Computed values

Task: estimate the r2SCAN+rVV10 result for Pt_3 on clean rutile TiO2(110) (lowest flat-lying form) (remark: depends on the slab's thickness).
Answer: smallest Pt-Pt separation within the cluster 2.45 angstrom, distance to the nearest surface O atom 2.09 angstrom, cluster charge by Bader (QTAIM) partitioning 0.27 e, Σm_Hirshfeld over the cluster atoms (spin only) 0.0 μB and E_adh (vs. isolated cluster at its as-adsorbed geometry, positive if bound) 4.25 eV